{"formula": "Nb4TiMo3", "sg": "P4/mmm", "xc": "PET-MAD-S 1.6 (machine-learned potential)", "elastic constant C44 [GPa]": 41.03, "Poisson's ratio (Hill average)": 0.335, "longitudinal speed of sound in a polycrystal [km/s]": 4.872, "transverse speed of sound in a polycrystal [km/s]": 2.428, "elastic Debye temperature [K]": 314.7}
{"formula": "Ti2PtNiGe2", "sg": "R3m", "case": "+1% uniaxial strain along [0001]", "xc": "r2SCAN meta-GGA", "lowest optical phonon at the zone centre (negative if imaginary) [cm⁻¹]": 111.8, "mean electronic relative permittivity": 19.29, "long-wavelength refractive index (mean over directions)": 4.392}
{"formula": "Y2ZnIn", "sg": "Fm-3m", "xc": "TASK", "density of states within about 0.2 eV of the Fermi level [states/eV per atom]": 0.554, "mean Fermi velocity [10⁵ m/s]": 4.702}
{"formula": "MnNi5", "sg": "Cmmm", "case": "on the lattice of TaNi5", "xc": "MACE-MPA-0 (machine-learned potential)", "remark": "without LO-TO splitting", "highest zone-center phonon frequency [cm-1]": 220}
{"formula": "Cd2AlNO2", "sg": "Cmc21", "xc": "PBE0", "volume [Å³/atom]": 13.9}
{"formula": "MgS2", "sg": "Pa-3", "case": "-1% biaxial strain in the (001) plane", "xc": "vdW-DF3-opt2", "volume [Å³/atom]": 18.6}
{"formula": "In5AlP5As", "sg": "P3m1", "xc": "DFT (PBEsol)", "volume [Å³/atom]": 25.0}
{"formula": "Pd2AuAl3", "sg": "P4/mmm", "xc": "DFT (PBEsol)", "phonon-limited resistivity at 300 K [μΩ cm]": 9.6}